DFT results

## strontium aluminum niobate (Sr2AlNbO6) [P4/mmm]
HSE06@PBE results
calculated bandgap: 2.5 eV

## hcp nickel
DFT-r2SCAN results
remark: doubtful
mean carrier speed at the Fermi energy: 2.751 10⁵ m/s

## Al2Ga4P5Sb [Cm]
MACE-MPA-0 (machine-learned potential) results
K_0: 79 GPa

## InAlNa2Si4O12 [C2], -1.2% biaxial strain in the (001) plane
PBE0@PBE results
calculated minimum direct band gap: 7.060 eV

## Al2Sc3YN6 [C2], -2% biaxial strain in the (001) plane
DFT-r2SCAN results
remark: doubtful
average electron effective mass: 0.32 m₀

## Mg5Se2Te3 [I-4m2]
PBE0 results
calculated bandgap: 3.6 eV

## Si5Ge2Sn3 [R3m], -4.5% biaxial strain in the (0001) plane
DFT-PBE results
mean density of states in a window of roughly ±0.2 eV centred on E_F: 0.293 states/eV per atom

## NbTaAg2O6 [R3], +2% biaxial strain in the (0001) plane
HSE06@PBE results
calculated minimum direct band gap: 3.780 eV